Computed values

At the GGA-PBE level, TiV2WN4 [#25] shows a longest W–X distance (X = first-shell neighbor) of 2.124 Å.
According to GGA-PBE, Nb3W4Mo [#35] ((001) in-plane biaxial strain of +1%) has a longest W–X distance (X = first-shell neighbor) of 3.244 Å and an out-of-plane strain ε⊥ for the (001) orientation of -0.966 %.
According to GGA-PBEsol, ordered W0.75Mo0.25 [#10] (-1.5% strain applied along the [100] axis) has a longest W–X distance (X = first-shell neighbor) of 2.735 Å and an average Poisson strain of 0.468 %.
According to r²SCAN, WTiSi2 [#26] has a longest W–X distance (X = first-shell neighbor) of 2.601 Å.
According to PBE+D3(BJ), WMo2S6 [#8] (-1.5% strain applied along the [010] axis) has a longest W–X distance (X = first-shell neighbor) of 2.404 Å and an average Poisson strain of 0.318 %.
At the GGA-PBE level, TaW3O8 [#47] ((100) in-plane biaxial strain of -0.75%) shows a longest W–X distance (X = first-shell neighbor) of 2.060 Å and an out-of-plane strain ε⊥ for the (100) orientation of 0.586 %.
According to GGA-PBE, TiW [#65] ((010) in-plane biaxial strain of +1.6%) has a longest W–X distance (X = first-shell neighbor) of 2.792 Å and an out-of-plane strain ε⊥ for the (010) orientation of -1.397 %.
At the GGA-PBEsol level, ordered Hf0.5Ti0.5WMo [#44] ((001) in-plane biaxial strain of -2%) shows a longest W–X distance (X = first-shell neighbor) of 2.636 Å and an out-of-plane strain ε⊥ for the (001) orientation of 2.279 %.